First-principles data

NbNi$_{2}$Zn (space group P4/mmm, tetragonal) | vdW-DF-cx | electronic DOS in a window of about ±0.2 eV centered on the Fermi energy: 0.574 states/eV per atom | average v$_{F}$: 4.169 10⁵ m/s
Ba2CoGa (space group R3m) | r2SCAN | lowest zone-center optical phonon frequency (negative if imaginary): 31.33 cm^-1
Sc$_{3}$MgIn$_{2}$ (space group P4/mmm, tetragonal) | PBEsol | V/N: 21.8 Å^3/atom
Ga2AlAs3 (space group Pmm2) | PBEsol | lowest zone-center optical phonon frequency (negative if imaginary): 55.61 cm^-1 | average lattice thermal conductivity at 300 K: 27.53 W/mK | average lattice thermal conductivity of the isotopically pure crystal at 300 K: 27.87 W/mK
Ti$_{3}$Mo$_{3}$Sb$_{2}$ (space group R32, rhombohedral) | PBEsol | single-crystal elastic constant C33: 297.5 GPa | single-crystal elastic constant C44: 102.4 GPa | ν$_{VRH}$: 0.290 | speed of sound (longitudinal, polycrystalline): 6.009 km/s | v$_{t}$ (polycrystal): 3.265 km/s | Debye characteristic temperature from elastic data: 427.8 K
CaCo$_{2}$SiSb (space group I4mm, tetragonal) | r2SCAN (remark: without LO-TO splitting) | highest phonon wavenumber at q = 0 (without LO–TO splitting): 388 cm^-1
RbMgN3O6 (space group R3) | r2SCAN-L | V/N: 12.4 Å^3/atom
RuPt (space group I41/amd) | r2SCAN | heat of formation: 0.02 eV per atom
Sr$_{2}$Zn$_{3}$ (space group Immm, orthorhombic) | PBEsol (remark: without LO-TO splitting) | highest phonon wavenumber at q = 0 (without LO–TO splitting): 188 cm^-1
Al$_{3}$ZnP$_{2}$ (space group C2/m, monoclinic) | PET-MAD-S 1.6 (machine-learned potential) | V/N: 16.6 Å^3/atom
TaRu$_{2}$In (space group Fm$\bar{3}$m, cubic) | HSE12s | V/N: 15.6 Å^3/atom
Lu$_{3}$Zr$_{2}$N$_{4}$ (space group P$\bar{3}$m1, trigonal), on the lattice of Y3Zr2N4 | LDA | electronic DOS in a window of about ±0.2 eV centered on the Fermi energy: 0.415 states/eV per atom
Fr$_{2}$TlInCl$_{6}$ (space group Fm$\bar{3}$m, cubic) | HSE06 | theoretical band gap E$_{g}$: 3.62 eV
Sr$_{3}$CaSb$_{4}$N$_{4}$ (space group Cm, monoclinic) | PET-OMAD-S (machine-learned potential) | heat of formation: -0.58 eV per atom
Ca2Pd2In (space group Immm) | PET-OMAD-S (machine-learned potential) | heat of formation: -0.71 eV per atom
WPtAg (space group P4/nmm, tetragonal), +2.4% biaxial strain in the (001) plane, other dimensions held | r2SCAN | lowest zone-center optical phonon frequency (negative if imaginary): 20.98 cm^-1